| crystal | case | functional | remark | result |
|---|---|---|---|---|
| clean Mo(110) | inhibitor layer of butyl(dimethylamino)dimethylsilane (bound by SiMe2(nBu)(NMe2) → SiC8H20N* + ½ H2), 1.54 nm² surface unit cell | rev-vdW-DF2//r2SCAN+rVV10 | r2SCAN+rVV10 missed its lab check on layers' densities and losses; its electronic state is in doubt | reaction energy per additional molecule on increasing the coverage from 2 to 2.6 nm⁻² -0.33 eV |
| m-phase HfO₂ with P21/c symmetry | epitaxially strained to the (111) plane of the polar phase at +1% biaxial strain, in its own lowest-energy orientation | r2SCAN+rVV10 | - | average Bader charge of Hf 2.72 e; average Bader charge of O -1.36 e |
| amorphous In-Ga-Zn oxide (In:Ga:Zn = 1:2:1) | O atom (neighbours Ga at 1.83 Å (which has 4 O), In at 2.06 Å (5 O), Zn at 2.19 Å (5 O)), defect-free, quenched sample 2, 1 eV broadening, energy scale calibrated to ZnO's measured peak | r2SCAN with half a core hole | not checked against measurements; a learned potential made the glass | O K-edge XANES peak height (absolute cross section, peak 1 of 4) 0.95 Mb; cross section at the 2nd of 4 maxima in the O K-edge NEXAFS 0.98 Mb; oxygen K-edge X-ray absorption cross section at peak 3 of 4 0.84 Mb; oxygen K-edge X-ray absorption cross section at peak 4 of 4 0.56 Mb |
| clean β-Si₃N₄(0001) surface | C atom (bonded to 3 H and Al) of intact adsorbed AlMe2Cl, θ = 0.67 nm⁻² | r2SCAN ΔSCF on r2SCAN+rVV10 geometries | not checked against measurements; the surface is metastable, as it has a lower form; at best metastable, as a reacted form is lower | shift in C 1s binding energy from that of C bonded to 3 H and Al in gas-phase dimethylaluminum chloride (DMAC) 0.22 eV; initial-state part of the C 1s shift (relative to C bonded to 3 H and Al in gaseous AlMe2Cl) 1.30 eV; final-state (screening) part of the C 1s shift (relative to C bonded to 3 H and Al in gaseous AlMe2Cl) -1.08 eV |
| CH₂NC(a) → CH₂(a) + CN(a) on the tungsten (110) surface | - | rev-vdW-DF2 | this method missed its lab check | barrier height from the adsorbed reactant to the transition state 0.57 eV |
| gaseous TeI | name: tellurium monoiodide | ωB97X-D3(BJ) | - | r(Te-I) 2.611 Å |
| zinc-blende aluminum arsenide | Mg in an interstitial position, charge state +2, free-carrier scattering neglected | r2SCAN + T-matrix and Boltzmann transport | this method missed its lab check on dopants that give free carriers; the defect's scattering is probably a little low | lattice heat conductivity for 1 × 10¹⁷ defects per cubic centimetre at 300 K 100 W m⁻¹ K⁻¹; κph (T = 300 K, n_def = 1 × 10¹⁸ cm⁻³) 98.8 W m⁻¹ K⁻¹; lattice thermal conductivity (LTC) with 1 × 10^19 defects/cm^3 at T = 300 K 86.8 W m⁻¹ K⁻¹; lattice heat conductivity for 1 × 10²⁰ defects per cubic centimetre at 300 K 52.1 W m⁻¹ K⁻¹; phonon thermal conductivity at 300 K and a defect density of 1 × 10²¹ cm⁻³ 23.0 W m⁻¹ K⁻¹ |
| amorphous In₂O₃ | In atom (bonded to 5 O at 2.08 to 2.27 Å), undefected host, quenched structure no. 4 | LAK on r2SCAN geometries | such values missed their lab check, which had only other elements; a learned potential made the glass | ¹¹⁵In quadrupolar coupling constant C_Q -190 MHz |
| low-density a-InGaZnO₄ model with ρ = 5.24 g·cm⁻³ | In atom (bonded to 5 O at 2.00 to 2.33 Å), undefected host, quenched structure no. 1 | HSE06 on r2SCAN geometries | such values missed their lab check, which had only other elements; a learned potential made the glass | ¹¹⁵In quadrupolar coupling constant C_Q 369 MHz |
| Si0.5Ge0.5(100)-(2×1), with one H on each dimer atom | reaction Ge-H* + SiHCl3 → Ge-Cl* + SiH2Cl2, 1.22 nm² cell | r2SCAN+rVV10 | one random arrangement of the alloy | r(Ge–Cl) for the bond formed, product structure 2.19 Å |
| antipolar orthorhombic (Pbca) Hf0.5Zr0.5O2 with Gd on 6.25% of the cation sites and compensating vacancies on 1.56% of the O sites | clamped to the polar phase's (111) plane at +3% biaxial strain, in its own lowest orientation, one quasi-random Hf15Zr15Gd2O63 cell | PBEsol | not checked against measurements; 4f levels left out | theoretical band gap Eg (counting any defect levels) 3.8 eV |
| Cl on O's site in amorphous In-Ga-Zn oxide (In:Ga:Zn = 2:1:1) | at an O site originally bonded to Ga at 1.86 Å, Ga at 1.88 Å, Zn at 2.10 Å, In at 2.14 Å | DD-PBE0 | a learned potential made the glass; not checked against measurements; one site in one model | transition level ε(-/+) measured down from the CBM -0.99 eV |
| gas-phase dissociative electron attachment e⁻ + AlCl2(NHMe) → AlCl(NHMe) + Cl⁻ | - | r2SCAN-D4//ωB97X-D3(BJ) | not checked against measurements | 0 K thermochemical threshold energy 1.43 eV |
| Ge(100)-(2×1), with one OH and one H on each dimer, and every OH on the same side of the row | band of the rock of CH3 bonded to N (mixed with the antisymmetric deformation of CH3 bonded to N; the highest in wavenumber of 3 such; 3 modes per cell) at the reacting site after the step O-H* + Hf(NMe2)4 → O-Hf(NMe2)3* + HNMe2, 1.3 nm² cell | r2SCAN+rVV10 | the product may have lower forms | harmonic band position averaged over modes with intensities as weights 1276 1/cm |
| gas-phase dissociation SiCpMe2 → SiMe2 + Cp | - | B2GP-PLYP-D3(BJ)//ωB97X-D3(BJ) | not checked against measurements | BDE(0 K) 2.10 eV |
| a free-standing (10-10) film of 6 cation layers cut from wurtzite (P63mc) ZnO | in-plane lattice relaxed, with areas as cut, bare | r2SCAN+rVV10 | not checked against measurements | ECoN in cation layer 1 from the surface (mean of both sides) 3.4; ECoN in cation layer 2 from the surface (mean of both sides) 4.0; ECoN in cation layer 3 from the surface (mean of both sides) 4.0 |
| splitting of SiF₂N(CH₃)₂* into N(CH₃)₂* and SiF₂* on the tetragonal MoSi₂(112) surface with silicon as the outermost layer | - | harmonic transition-state theory on RPBE//rev-vdW-DF2 | - | log10 k_fwd (s⁻¹) at 200 °C 7.3; log10 k_fwd (s⁻¹) at 300 °C 8.3; log10 k_fwd (s⁻¹) at 400 °C 9.0; log10(k_rev/s⁻¹) at 300 °C, per site at unit coverages 7.8 |
| H-covered InP(001)-2×2 | reaction Si2H6(g) + H* → SiH3* + SiH4(g) (exchange with a surface group; the molecule's Si atom bonds to the surface group's H atom, and the rest of the molecule stays on the surface) at a surface P atom, one H on each dimer, 1.39 nm² cell | r2SCAN+rVV10 | - | ΔE_ZPE for the forward barrier from the adsorbed state -0.09 eV; ZPE(TS) − ZPE(separated reactants) -0.07 eV; zero-point energy correction to the adsorption energy before reaction 0.02 eV; zero-point energy correction to the reaction energy (separated reactants to separated products) -0.02 eV |
| tetragonal (P42/nmc) ZrO2 with Ba on 3.12% of the cation sites and compensating vacancies on 1.56% of the O sites | clamped to the polar phase's (001) plane at +1% biaxial strain, in its own lowest orientation, one quasi-random Zr31BaO63 cell | PBEsol | not checked against measurements; the tetragonal cell is distorted, and is tetragonal only on average | orientationally averaged ε∞ 5.40 |
| the gas-phase dissociation [LiF]2 → LiF + LiF | - | ωB97M-V//ωB97X-D3(BJ) | not checked against measurements | BDE(0 K) 2.56 eV |
| Cl atom loss from gaseous TiClBr to form TiBr | - | ωB97M-V//ωB97X-D3(BJ) | not checked against measurements | BDE(0 K) 5.01 eV |
| gas-phase DEA reaction SiH₂(SH) + e⁻ → SiH(SH) + H⁻ | - | PBE0-D3(BJ)//ωB97X-D3(BJ) | not checked against measurements | 0 K thermochemical threshold energy 1.76 eV |
| clean Ru(0001) | surface Ru atom (bonded to 9 Ru, and to C of the adsorbate; level with the adsorbate-free surface's top heavy atom; one of 3 alike) beside reacted AlMe2(OiPr) (split into C4H10AlO (on Ru) and CH3 (on Ru)), θ = 0.99 nm⁻² | RPBE ΔSCF on r2SCAN+rVV10 geometries | its lab check passed, but had no case like this; other products may be lower | EB(Ru 3d5/2) (EF = 0, calibrated to one experimental line) 279.79 eV; Ru 3d5/2 relative binding energy (substrate line set to zero) -0.21 eV |
| hydroxylated m-ZrO₂(1̄11) with 4.5 bridging OH/nm² | reaction MoOCl4 → MoOCl3* + Cl*, 1.33 nm² surface unit cell | optB88-vdW//r2SCAN+rVV10 | r2SCAN+rVV10 missed its lab check on barriers | transition-state energy relative to the separated reactants -1.46 eV |